2H-aluminum nitride / r2SCAN+D3 (remark: the highest polar mode's) / zone-center TO phonon frequency: 686 cm-1; vs expt.: zone-centre TO phonon 670 cm⁻¹ (wurtzite, 300 K, E1, Raman scattering)
wurtzite CdS [P63mc] / revPBE+D3 (remark: the highest polar mode's) / zone-center TO phonon frequency: 239 cm-1; vs expt.: zone-centre TO phonon 235 cm⁻¹ (wurtzite, single crystal, E1)
calcite-type iron borate / revPBE (remark: the highest polar mode's) / zone-center TO phonon frequency: 1133 cm-1
orthorhombic yttrium orthoferrite [Pnma] / HSE06+D3 (remark: the highest polar mode's) / zone-center TO phonon frequency: 571 cm-1
zinc gallate spinel / B3LYP (remark: the highest polar mode's) / zone-center TO phonon frequency: 535 cm-1
zincite (zinc oxide) / PBE+D3 (remark: the highest polar mode's) / zone-center TO phonon frequency: 382 cm-1; vs expt.: zone-centre TO phonon 381 cm⁻¹ (wurtzite, powder, 298 K, A1, Raman)
rock-salt RbBr [Fm-3m] / r2SCANh / zone-center TO phonon frequency: 87.9 cm-1; vs expt.: zone-centre TO phonon 88 cm⁻¹ (infrared reflectivity oscillator fit)
rhombohedral bismuth telluride / B3LYP (remark: it relaxed far from the starting structure; the highest polar mode's) / zone-center TO phonon frequency: 137 cm-1
2H-tungsten diselenide / DFT-PBEsol (remark: the highest polar mode's) / zone-center TO phonon frequency: 305 cm-1
rock-salt lead selenide [Fm3̄m] / DFT-PBEsol / zone-center TO phonon frequency: 50.3 cm-1; vs expt.: zone-centre TO phonon 44 cm⁻¹ (300 K)
gamma-copper(I) chloride / r2SCAN0 / zone-center TO phonon frequency: 160 cm-1; vs expt.: zone-centre TO phonon 166 cm⁻¹ (zinc blende, 190 K, Raman)
Rb₂ZrF₆ (rubidium hexafluorozirconate) [P3̄m1] / RPBE (remark: the highest polar mode's) / zone-center TO phonon frequency: 454 cm-1
rock-salt sodium iodide / hybrid DFT (HSE06) / zone-center TO phonon frequency: 106 cm-1; vs expt.: zone-centre TO phonon 116 cm⁻¹ (NaCl type, infrared absorption)
B1 rubidium iodide / vdW-DF-cx / zone-center TO phonon frequency: 75.6 cm-1; vs expt.: zone-centre TO phonon 9.6 meV
tetragonal magnesium fluoride / DFT-PBEsol (remark: the highest polar mode's) / zone-center TO phonon frequency: 443 cm-1
3R-CuLaO₂ / DFT (r2SCAN) (remark: the highest polar mode's) / zone-center TO phonon frequency: 617 cm-1
beta-magnesium silicide / HSE06+D3 / zone-center TO phonon frequency: 308 cm-1; vs expt.: zone-centre TO phonon 278 cm⁻¹ (infrared absorption maximum)
cubic copper nitride / B3LYP (remark: the highest polar mode's) / zone-center TO phonon frequency: 615 cm-1
scheelite YLF / r2SCAN+rVV10 (remark: the highest polar mode's) / zone-center TO phonon frequency: 468 cm-1
rock-salt strontium oxide / rev-vdW-DF2 / zone-center TO phonon frequency: 211 cm-1; vs expt.: zone-centre TO phonon 227 cm⁻¹
spinel zinc manganite / PBE+U (remark: the highest polar mode's) / zone-center TO phonon frequency: 582 cm-1
rock-salt tin telluride / B3LYP (remark: negative for an imaginary frequency, so the structure is unstable in this method) / zone-center TO phonon frequency: -79.0 cm-1; vs expt.: zone-centre TO phonon 3.2 meV, or 25.8 cm⁻¹ (rock salt, 4 K)
BaMnO₃ (barium manganite) [P6₃mc] / r2SCAN+rVV10 (remark: the highest polar mode's) / zone-center TO phonon frequency: 617 cm-1
zinc-blende gallium nitride [F4̄3m] / r2SCAN+D4 / zone-center TO phonon frequency: 554 cm-1; vs expt.: zone-centre TO phonon 558 cm⁻¹ (zincblende, 300 K, Raman scattering)